Simulation summary

When the (100) surface of Zn2TeS (space group Pna21) is calculated with r2SCAN+rVV10, the γ_surf is 0.48 J m-2.